First-principles data

Task: estimate the DFT-r2SCAN result for monoclinic La2Au2Zn (space group C2/m).
Answer: average La Bader charge 1.46 e, average Au Bader charge -1.41 e and average Zn Bader charge -0.12 e

Q: What does r²SCAN+U+rVV10 give for NaMn5Br12 (space group C2/m)?
A: The average Na Bader charge is 0.86 e, the average Mn Bader charge is 1.37 e and the average Br Bader charge is -0.64 e.

Q: What does r²SCAN+U give for orthorhombic Sr3Ti2O6 (space group Immm)?
A: The average Sr Bader charge is 1.56 e, the average Ti Bader charge is 1.90 e and the average O Bader charge is -1.42 e.

Q: What does DFT-r2SCAN give for L12 NbZn3?
A: The average Nb Bader charge is 0.84 e and the average Zn Bader charge is -0.28 e.